Simulation summary

## rhombohedral Y6WO12 (R-3), at 8 gigapascals
HSE06 results
onset energy of strong light absorption (abs. coeff. 10/μm): 5.066 eV
power reflection coefficient at 589 nm: 11.88 %
index of refraction at 589 nm: 2.052
extinction coefficient k at 589 nm: 0.000
index of refraction at 193 nm: 2.069
extinction coefficient k at 193 nm: 0.500

## rhombohedral ZnO (R3m), -3% biaxial strain in (10-10), no Poisson relaxation
mBJ results
calculated direct band gap: 2.571 eV
experiment: unstrained ZnO (P63mc): band gap = 3.4 eV (298 K)

## Ti6Sc2N (P-3m1)
LDA results
remark: doubtful: it includes the strain energy of another functional's geometry
ΔE_f: -0.46 eV atom⁻¹

## rhombohedral SnSe2 (R-3m)
rev-vdW-DF2 results
arithmetic mean of the Voigt and Reuss shear moduli: 15.30 GPa
Hill Young's modulus E_H: 38.82 GPa
elastic stiffness c11: 95.50 GPa
elastic stiffness c12: 25.02 GPa
elastic stiffness c13: 12.88 GPa
elastic stiffness c33: 22.63 GPa

## EuLi4P3 (P4/mmm)
SevenNet-0 (machine-learned potential) results
arithmetic mean of the Voigt and Reuss shear moduli: 29.78 GPa
Hill Young's modulus E_H: 73.06 GPa
elastic stiffness c11: 89.10 GPa
elastic stiffness c12: 16.50 GPa
elastic stiffness c13: 28.53 GPa
elastic stiffness c33: 75.68 GPa

## trigonal Nb4V2Mo3 (P-3m1)
LDA results
near-Fermi-level density of states (DOS, window half-width ≈ 0.2 eV): 1.032 states/eV per atom

## monoclinic MgK2SiTeSe3 (Cm)
PBEsol+SOC results
electron effective mass: 0.48 m0

## rhombohedral PbHgSe2 (R-3m)
PET-OMAD-S (machine-learned potential) results
arithmetic mean of the Voigt and Reuss shear moduli: 9.50 GPa
Hill Young's modulus E_H: 26.98 GPa
E − E(P3m1): 28.25 meV atom⁻¹
polycrystalline Poisson's ratio ν (Hill average): 0.421
longitudinal sound speed in the polycrystalline material: 2.739 km/s
transverse wave speed c_T in a polycrystalline solid: 1.013 km/s

## trigonal Li3PrBi2 (P-3m1)
PBEsol results
magnetization M: 0.34 μB per atom

## rhombohedral Ga3AlBP5 (R3m)
r2SCAN results
B_0: 96 GPa

## orthorhombic Ta3W13 (Amm2), +2% [010] uniaxial strain
r2SCAN results
near-Fermi-level density of states (DOS, window half-width ≈ 0.4 eV): 0.365 states/eV per atom
E(ε) − E(0): 6.817 meV atom⁻¹
tension-positive uniaxial stress: 6.789 GPa

## orthorhombic RuWO5 (Amm2), +1.5% biaxial strain in (100), no Poisson relaxation
PBEsol+DMFT results
max. long-lived d moment (PM state): 0.173 Bohr magnetons
largest instantaneous d-shell magnetic moment: 1.550 Bohr magnetons
quasiparticle mass enhancement: 1.192

## tetragonal LiBGeS4 (I-4)
vdW-DF-cx results
remark: doubtful
harmonic mean of the directional hole effective masses: 0.703 m0

## ZrTiIr4Cu2 (P4/mmm)
PBEsol results
near-Fermi-level density of states (DOS, window half-width ≈ 0.4 eV): 0.714 states/eV per atom

## MgGa2S4 (R3m)
optB88-vdW results
electron effective mass: 0.08 m0

## triclinic CuWO4, -1.2% (001) biaxial strain
MS-PBEl results
near-Fermi-level density of states (DOS, window half-width ≈ 0.4 eV): 0.347 states/eV per atom

## InAl4N5 (Imm2)
PET-OMAD-S (machine-learned potential) results
θ_D from the mean sound velocity: 695.3 K

## trigonal AlPSiS (P3m1)
HSE06+D3 results
volume: 21.5 Å³ per atom

## monoclinic CeP5 (P21/m)
BEEF-vdW results
near-Fermi-level density of states (DOS, window half-width ≈ 0.4 eV): 0.930 states/eV per atom
spin polarisation in the vicinity of the Fermi level: 81.81 %
maximum spin magnetic moment on a single atom: 0.922 Bohr magnetons

## monoclinic Sr2IrAl2 (C2/m)
r2SCAN results
near-Fermi-level density of states (DOS, window half-width ≈ 0.2 eV): 0.595 states/eV per atom

## ReSnTeS2Se (Cm)
optB88-vdW results
remark: doubtful: it includes the strain energy of another functional's geometry
ΔE_f: -0.31 eV atom⁻¹

## zircon-type ScPO4
HSE06 results
calculated direct band gap: 6.979 eV

## monoclinic C4N4O4Ge (P21/c), with the lattice vectors of C4N4O4Si
rVV10 results
calculated direct band gap: 4.719 eV

## W2Ru7Pt (P3m1)
HSE06 results
near-Fermi-level density of states (DOS, window half-width ≈ 0.2 eV): 0.656 states/eV per atom